{"compound": "B-Ta2O5", "space_group": "C2/c", "system": "Mo on Ta's site", "method": "DD-RSH-CAM", "remark": "less sure for a partly filled d or f shell; a charge may not be stable", "transition level above valence band (0/-1) [eV]": 3.85, "transition level below conduction band (0/-1) [eV]": 1.81, "transition level above valence band (-1/-2) [eV]": 4.09, "transition level below conduction band (-1/-2) [eV]": 1.57}
{"compound": "Al(CH3)Br on the (110) surface of molybdenum", "method": "RPBE//rev-vdW-DF2", "remark": "the same calculation in rev-vdW-DF2 missed its lab check; a bond is so stretched that an adsorbate may be little more than its pieces; some starts fell apart, so it may be short-lived", "formation energy (against Al(s), HBr(g), CH4(g) and H2(g)) [eV]": -1.85}